Computed values

GGA-PBE predicts that TiTa5Ru6 in P2/m has an E_form of -0.42 eV per atom.
GGA-PBE gives Sc2YAl3O9 in Cmmm an E_form of -2.98 eV per atom.
GGA-PBE gives NaAu3Se2 in P-3m1 an E_form of -0.31 eV per atom.
SevenNet-l3i5 (machine-learned potential) predicts that NaYPd10 in P6/mmm has an E_form of -0.25 eV per atom.
r²SCAN predicts that SrAl2TiO6 in I-42m has an E_form of -3.13 eV per atom.
GGA-PBEsol predicts that Co3Pd4Sn4 in P3m1 has an E_form of -0.23 eV per atom.
GGA-PBE predicts that MgCd2ZnO4 in P3m1 has an E_form of -1.53 eV per atom.
PET-OMAD-S (machine-learned potential) gives In5AlP4As2 in Cm an E_form of -0.25 eV per atom.